Computed values

* Rh2PdSn2 [P4/mbm]: r²SCAN mean net atomic charge of Rh from Bader analysis -0.59 e, mean net atomic charge of Pd from Bader analysis -0.24 e, mean net atomic charge of Sn from Bader analysis 0.71 e